Calculated properties

Compound & Space group & Functional & ΔH$_{f}$ [eV per atom] \\
\hline
K$_{2}$SiTe$_{3}$ & No. 2 & r2SCAN & -0.80 \\